Simulation summary

Compound, Space group, Case, Theory, Result
TiMo2TaS8, P-6m2, "Se substituting for S (site 1 of 4), 12.5% Se", HSE06, DOS within ~0.4 eV of EF 0.206 states/eV per atom
ZrPt3Se5Te3, P3m1, -, r2SCAN, DOS within ~0.4 eV of EF 0.314 states/eV per atom
Co3NiSe7S, Cm, -, PBEsol+DMFT, largest persistent d-electron local moment in the paramagnet 0.120 Bohr magnetons; highest instantaneous on-site magnetic moment of the d electrons 1.361 Bohr magnetons; mass enhancement m*/m 1.130
InAl2NP2(100), Imm2, 9.4 Å thin film, SG4, electron affinity χ 4.0 eV